DFT results

transition-state theory on RPBE//r2SCAN+rVV10 run on H/Si(111) at a coverage of one H on every top-layer Si atom, etch step (*Si)GeHCl2 → *SiH + GeCl2(g) (GeCl2 leaving), 1.15 nm² slab model (remark: r2SCAN+rVV10 missed its lab check on barriers) finished: log10 of the first-order rate constant (s⁻¹) for crossing the reaction barrier at 25 °C = -10.8, log10 of the first-order rate constant (s⁻¹) for crossing the reaction barrier at 250 °C = -0.7, log10 of the first-order rate constant (s⁻¹) for crossing the reaction barrier at 600 °C = 4.7
transition-state theory on ωB97M-V//r2SCAN+rVV10 run on a-SiO2 with 4.1 OH/nm², reaction O-H* + Si2H6 → O-SiH3* + SiH4 (first ligand exchange), lateral cell area of 1.45 nm² (remark: r2SCAN+rVV10 missed its lab check on barriers; one patch of a glass that a learned potential made) finished: log10 of the rate coefficient in s⁻¹ for crossing the barrier out of the adsorbed state at 300 °C = -5.2, log10 of the rate coefficient in s⁻¹ for crossing the barrier out of the adsorbed state at 400 °C = -2.7